At the RPBE//r²SCAN+rVV10 level, SiH2I2 adsorbed on W (110), bare (1.13 nm² surface unit cell) (remark: not checked against measurements; a lower, reacted state exists) shows a molecular adsorption energy (negative if bound) of -2.08 eV. According to HSE06-D3(BJ)//r²SCAN+rVV10, bis(cyclopentadienyl)dimethylhafnium adsorbed on a full inhibitor layer of acetylacetone (enol) (bound by Hacac + NH2* → C5H7O2* + NH3; 3.4 per nm²), less one molecule per cell, on non-crystalline Si3N4 with 4.3 surface NH2 and 4.3 surface NH per square nanometer (1.16 nm² surface unit cell) (remark: not checked against measurements; one patch of a glass that a learned potential made; the slab has a lower form) has a molecular adsorption energy (negative if bound) of -0.80 eV. At the optB88-vdW//r²SCAN+rVV10 level, tetrakis(dimethylamido)molybdenum adsorbed on a full inhibitor layer of aniline (bound by aniline + OH* → C6H6N* + H2O; 4.5 per nm²), less one molecule per cell, on amorphous Al2O3 surface bearing 7.2 OH groups per nm² (1.11 nm² surface unit cell) (remark: not checked against measurements; one patch of a glass that a learned potential made; the slab has a lower form) shows a molecular adsorption energy (negative if bound) of -0.93 eV. According to optB88-vdW//r²SCAN+rVV10, trimethylaluminium adsorbed on a full inhibitor layer of (dimethylamino)trimethylsilane (bound by SiMe3(NMe2) + H* → SiC3H9* + C2H7N; 2.8 per nm²), less one molecule per cell, on amorphous SiO2 surface bearing 4.1 OH groups per nm² (1.45 nm² surface unit cell) (remark: not checked against measurements; one patch of a glass that a learned potential made; the slab has a lower form) has a molecular adsorption energy (negative if bound) of -0.99 eV. According to optB88-vdW//r²SCAN+rVV10, tricarbonyl(trimethylenemethane)ruthenium adsorbed on a full inhibitor layer of iodoethane (bound by EtI → C2H4* + I* + ½ H2; 2.5 per nm²) on bare Ru(0001) (1.57 nm² cell) (remark: not checked against measurements) has a molecular adsorption energy (negative if bound) of -0.72 eV. At the ωB97M-V//r²SCAN+rVV10 level, (1-ethyl-1,4-cyclohexadiene)(ethylbenzene)ruthenium adsorbed on amorphous Ta2O5 surface bearing 4.7 OH groups per nm² (1.27 nm² surface unit cell) (remark: not checked against measurements; one patch of a glass that a learned potential made; the slab has a lower form) shows a molecular adsorption energy (negative if bound) of -1.61 eV. According to rev-vdW-DF2//r²SCAN+rVV10, H2 adsorbed on a-HfO2 (6.7 OH/nm²) after dissociative adsorption of MoCl5 into MoCl4* and Cl* (1.19 nm² surface unit cell) (remark: not checked against measurements; one patch of a glass that a learned potential made) has a molecular adsorption energy (negative if bound) of -0.03 eV. At the ωB97M-V//r²SCAN+rVV10 level, bis(acetylacetonato)dioxomolybdenum adsorbed on amorphous TiO2 surface bearing 4.1 OH groups per nm² (1.46 nm² surface unit cell) (remark: not checked against measurements; a lower, reacted state exists; one patch of a glass that a learned potential made) shows a molecular adsorption energy (negative if bound) of -1.71 eV.